TiSi2 (Cmcm), oxygen atoms inserted at random interstitial positions, 3.0 per 100 lattice sites, begun on the site that a later DFT search found by LDA on PBEsol geometries → DOS at E_F 0.30 states/(eV atom)